Task: estimate the r2SCAN on r2SCAN+rVV10 geometries result for a freestanding (110)-oriented monoclinic HfO$_{2}$ (P21/c) thin film with a thickness of 6 cation layers (zero adsorbate coverage) (remark: not checked against measurements).
Answer: surface energy (mean of both faces) 1.7 J/m², energy relative to the bulk monoclinic (P21/c) phase 650.7 meV per cation and magnitude of the difference between its faces' vacuum levels 0.00 eV

Q: What does r2SCAN ΔSCF on r2SCAN+rVV10 geometries give for an F atom (in F5Mo; bonded to Mo, and to Co of the surface; one of 2 alike) of the adsorbed product of the step MoF6 → MoF5* + F* on Co(0001) (clean surface) (surface concentration Γ = 1.19 nm⁻²) (remark: not checked against measurements; the product may have lower forms)?
A: The core-level F 1s binding-energy shift (relative to F bonded to Mo in gaseous MoF6, after adding the adsorbate-free surface's work function) is -4.23 eV, the initial-state part of the F 1s shift (relative to F bonded to Mo in gaseous MoF6, after adding the adsorbate-free surface's work function) is -1.58 eV and the final-state (screening) part of the F 1s shift (relative to F bonded to Mo in gaseous MoF6, after adding the adsorbate-free surface's work function) is -2.65 eV.

Q: What does r2SCAN give for an unsupported nanowire of diameter 1.25 nm with its axis along [100], made of NbAs (niobium arsenide) (I4$_{1}$md, No. 109) (wire stoichiometry Nb$_{12}$As$_{12}$, 24 atoms in the 1D unit cell) (remark: not checked against measurements; partly reconstructed from the ideal cut; magnetic here, unlike the bulk, perhaps spuriously)?
A: The excess energy over the bulk crystal (0 K) is 0.577 eV/atom and the excess energy per nominal surface area (0 K) is 1.63 J/m².

Task: estimate the r2SCAN+rVV10 result for EtNH2 adsorbed on hydroxylated α-Al2O3(0001), with 15.3 bridging OH per nm² (coverage 0.73 × 10¹⁴ cm⁻², molecular state).
Answer: net Bader charge on the adsorbate 0.01 e and vacuum level shift on adsorption -0.14 eV